compound	symmetry	functional	formation energy from the elements [eV per atom]
CsCuWSe4	Pma2, no. 28	r2SCAN+rVV10	-0.65